## monoclinic ZrO2 [P2_1/c], pair made of titanium substituting for zirconium and germanium substituting for zirconium (Ti_Zr–Ge_Zr), in its lowest form at each charge
DD-r2SCAN results
remark: the pair may not be bound; its two charges lie on unlike sites or axes; not checked against measurements
ε(-2/-3) − E_v: 4.43 eV
pressure coefficient of the energy separation from the VBM up to the (-2/-3) level: 35 meV/GPa
pressure dependence of the (-2/-3) level depth below E_C, d(E_C − E_T)/dP: -33 meV/GPa

## LiNbO3-type LiTaO3, cobalt substituting for lithium (Co_Li)
hybrid DFT (HSE06) results
remark: less sure for a partly filled d or f shell; the carriers may be the host's own; a charge may not be stable; the host's gap is unsure; this method missed its lab check
ε(+4/+3) − E_v: 0.41 eV
E_c − ε(+4/+3): 5.02 eV